We ran r2SCAN on Mg5 Ni1 Zn4(110) (P4/mmm) (6.7 Å thick film) and found that its theoretical band gap is 0.00 eV.
We ran HSE06 on LuBiO2 (R-3m) and found that its theoretical band gap is 0.00 eV.
When Pd2 Sn3(0001) (P63/mmc) (13.0 Å thick film) is calculated with HISS, the theoretical band gap is 0.00 eV.
We ran vdW-DF3-opt2 on Ga3 Y1 (R-3m) and found that its theoretical band gap is 0.00 eV.
We ran HSE06 on a (010) film of PdNiSn (about 9 Å thick (on the ordered crystal's own axes), with Au for the outermost Pd) and found that its theoretical band gap is 0.00 eV.
We ran mBEEF on O3 Se5 Zn4 (P-43m) and found that its theoretical band gap is 0.00 eV.
We ran HSE06 on the (11-20) surface of YZrN2 (R-3m) (13.2 Å film) and found that its theoretical band gap is 0.00 eV.
When Hf4 N4 V1(110) (I4/m) (14.6 Å thick film) is calculated with r2SCAN, the theoretical band gap is 0.00 eV.
We ran HSE06 on N2 O1 Zr8(010) (C2/m) (3.8 Å thick film) and found that its theoretical band gap is 0.00 eV.
We ran vdW-DF2 on Pd5 Ta1 Zn4(110) (P4/mmm) (8.0 Å thick film) and found that its theoretical band gap is 0.00 eV.
We ran optB88-vdW on Al1 Bi1 Pt2 Zr2(110) (I-42d) (11.2 Å thick film) and found that its theoretical band gap is 0.00 eV.
We ran HISS on an ultrathin sheet of Cr1 Cu2 Se4 (I-42m) (layer count 3) and found that its theoretical band gap is 1.20 eV.